DFT results

Within ωB97X-D3(BJ), gaseous Zr(NMe2)3(OSiH3)⁺ (doublet, cation of: tris(dimethylamido)(siloxo)zirconium) is found to have a min. Zr-N distance (centre to ligand) of 1.994 Å, a longest Zr(center)–N(ligand) distance of 2.252 Å, a r(Zr-O) of 1.929 Å, a N-Zr-N bond angle (min.) of 99 deg, a largest nitrogen–zirconium–nitrogen bond angle of 117 deg and a smallest angle between Zr–N and Zr–O bonds at the same Zr atom of 104 deg.